Within B2GP-PLYP-D3(BJ)//ωB97X-D3(BJ), the gas-phase dissociative electron attachment e⁻ + ZnEt(SMe) → ZnEt⁻ + SMe (remark: not checked against measurements) is found to have a thermochemical threshold E_th(0 K) of 2.56 eV.

the gas-phase dissociative electron attachment e⁻ + BMe2(NHMe) → BMe(NHMe)⁻ + CH3 was studied in ωB97M-V//ωB97X-D3(BJ) (remark: not checked against measurements), where its thermochemical threshold E_th(0 K) equals 4.39 eV.

Within PBE0-D3(BJ)//ωB97X-D3(BJ), the gas-phase dissociative electron attachment e⁻ + AlCl2(NHMe) → AlCl(NHMe)⁻ + Cl (remark: not checked against measurements) is found to have a thermochemical threshold E_th(0 K) of 3.34 eV.

the gas-phase ion-pair formation e⁻ + InCl2(SMe) → InCl(SMe)⁺ + Cl⁻ + e⁻ was studied in B2GP-PLYP-D3(BJ)//ωB97X-D3(BJ) (remark: not checked against measurements), where its thermochemical threshold E_th(0 K) equals 7.57 eV.

the gas-phase dissociative ionization e⁻ + Zr(OEt)3 → Zr(OEt)2⁺ + OEt + 2 e⁻ was studied in r2SCAN-D4//ωB97X-D3(BJ) (remark: not checked against measurements; a structure keeps a stray imaginary mode), where its thermochemical threshold E_th(0 K) equals 10.56 eV.

the gas-phase dissociative electron attachment e⁻ + SnMe(SiH3) → Sn(SiH3) + CH3⁻ was studied in B2GP-PLYP-D3(BJ)//ωB97X-D3(BJ) (remark: not checked against measurements), where its thermochemical threshold E_th(0 K) equals 2.29 eV.

the gas-phase dissociative ionization e⁻ + YCl2I → YCl2 + I⁺ + 2 e⁻ was studied in CCSD(T)//ωB97X-D3(BJ) (remark: not checked against measurements; includes a large, rough spin-orbit shift), where its thermochemical threshold E_th(0 K) equals 14.08 eV.

Within r2SCAN-D4//ωB97X-D3(BJ), La(SH)(g) + e⁻ → La(g) + SH⁻(g) (remark: not checked against measurements; an atom's spin-orbit lowering may be too small) is found to have a thermochemical threshold E_th(0 K) of 1.57 eV.

the gas-phase dissociative electron attachment e⁻ + CBr2I → CBr2 + I⁻ was studied in CCSD(T)//ωB97X-D3(BJ) (remark: not checked against measurements), where its thermochemical threshold E_th(0 K) equals -1.30 eV.

Within PBE0-D3(BJ)//ωB97X-D3(BJ), the gas-phase dissociative ionization e⁻ + SnMe(NMe2)3 → Sn(NMe2)3⁺ + CH3 + 2 e⁻ (remark: not checked against measurements) is found to have a thermochemical threshold E_th(0 K) of 8.86 eV.

Within r2SCAN-D4//ωB97X-D3(BJ), the gas-phase dissociative electron attachment e⁻ + SnH3(tBu) → SnH2(tBu) + H⁻ (remark: not checked against measurements) is found to have a thermochemical threshold E_th(0 K) of 2.39 eV.

Within B2GP-PLYP-D3(BJ)//ωB97X-D3(BJ), the gas-phase dissociative electron attachment e⁻ + TeH(iPr) → TeH + iPr⁻ (remark: not checked against measurements) is found to have a thermochemical threshold E_th(0 K) of 2.37 eV.